Computed values

RbScSe2 in R-3m was studied in vdW-DF, where its B0 equals 40 GPa. Within HSE06, In4Cu4BiSb3 in P-43m (remark: doubtful) is found to have a D(E) averaged from about 0.4 eV below to about 0.4 eV above EF of 0.423 states/eV per atom. Ti3S4Se2 in P3m1 was studied in LDA (remark: doubtful: it includes the strain energy of another functional's geometry), where its formation energy from the elements equals -1.35 eV per atom. Within DD-r²SCANH+SOC, Cs3Ag2Cl2Br3 in I4/mmm (+1% uniaxial strain along [110]) is found to have a calculated lowest direct bandgap of 5.657 eV. HfMo2VC4 in P4/mmm was studied in TM, where its atomic volume equals 10.4 Å³/atom. Ag6Si in C2/m was studied in rev-vdW-DF2, where its D(E) averaged from about 0.2 eV below to about 0.2 eV above EF equals 0.253 states/eV per atom. In3Ga2As4Bi in R3m was studied in PET-OMAD-S (machine-learned potential), where its lowest q = 0 optical phonon frequency ν_opt (minus sign if imaginary) equals 21.83 cm-1. Sr2OIBr in Ima2 was studied in r²SCAN+D3(BJ), where its electron band mass equals 0.34 m_e.